DFT results

amorphous HfO2 with 6.7 OH per nm², tetrakis(ethylmethylamido)hafnium adsorbed on a full inhibitor layer of butylphosphonic acid (bound by BuPO3H2 + OH* → PC4H10O3* + H2O; 3.3 per nm²), less one molecule per cell,, 1.19 nm² cell by r2SCAN+rVV10 (remark: one patch of a glass that a learned potential made) => shortest distance from the molecule's N to an inhibitor's H 1.64 Å, height of the precursor's Hf above the undisturbed layer's top heavy atom -0.9 Å, net Bader charge of the adsorbed molecule 0.11 e
bare Ru(0001) surface, tetrakis(dimethylamido)hafnium adsorbed on a full inhibitor layer of ethanethiol (bound by EtSH → C2H5S* + ½ H2; 6.3 per nm²), in-plane cell area 1.57 nm² by r2SCAN+rVV10 => shortest distance from the molecule's N to an inhibitor's H 2.59 Å, height of the precursor's Hf above the undisturbed layer's top heavy atom 3.6 Å, net Bader charge of the adsorbed molecule 0.02 e
bare Mo(110) surface, tetrakis(dimethylamido)hafnium adsorbed on a full inhibitor layer of aniline (bound by aniline → C6H6N* + ½ H2; 2.6 per nm²), less one molecule per cell,, in-plane cell area 1.54 nm² by r2SCAN+rVV10 => shortest distance from the molecule's N to an inhibitor's H 2.14 Å, height of the precursor's Hf above the undisturbed layer's top heavy atom 2.4 Å, net Bader charge of the adsorbed molecule -0.05 e
amorphous Si3N4 with surface densities of 4.3 NH2 and 4.3 NH per nm², tetrakis(dimethylamido)hafnium adsorbed on a full inhibitor layer of butyltrihydroxysilane (bound by Si(nBu)(OH)3 + NH2* → SiC4H11O3* + NH3; 3.4 per nm²), less one molecule per cell,, in-plane cell area 1.16 nm² by r2SCAN+rVV10 (remark: one patch of a glass that a learned potential made; the reference layer relaxed to a lower form; the slab has a lower form) => shortest distance from the molecule's N to an inhibitor's H 1.77 Å, height of the precursor's Hf above the undisturbed layer's top heavy atom -0.8 Å, net Bader charge of the adsorbed molecule 0.08 e
bare W(110), tetrakis(dimethylamido)hafnium adsorbed on a full inhibitor layer of N,N-dimethylaniline (bound by PhNMe2 → C8H10N* + ½ H2; 2.0 per nm²), 1.48 nm² cell by r2SCAN+rVV10 => shortest distance from the molecule's N to an inhibitor's H 2.59 Å, height of the precursor's Hf above the undisturbed layer's top heavy atom 3.0 Å, net Bader charge of the adsorbed molecule -0.01 e
bare Cu(111) surface, tetrakis(dimethylamido)hafnium adsorbed on a full inhibitor layer of pyridine (bound by pyridine → C5H4N* + ½ H2; 4.7 per nm²), in-plane cell area 1.48 nm² by r2SCAN+rVV10 => shortest distance from the molecule's N to an inhibitor's H 2.43 Å, height of the precursor's Hf above the undisturbed layer's top heavy atom 4.1 Å, net Bader charge of the adsorbed molecule 0.01 e
OH-terminated amorphous SiO2 (4.1 OH nm⁻²), (cyclopentadienyl)tris(dimethylamido)hafnium adsorbed on a full inhibitor layer of HCOOH (bound by HCOOH + OH* → CHO2* + H2O; 4.1 per nm²), less one molecule per cell,, in-plane cell area 1.45 nm² by r2SCAN+rVV10 (remark: one patch of a glass that a learned potential made; the slab has a lower form) => shortest distance from the molecule's N to an inhibitor's H 2.48 Å, height of the precursor's Hf above the undisturbed layer's top heavy atom 0.5 Å, net Bader charge of the adsorbed molecule 0.07 e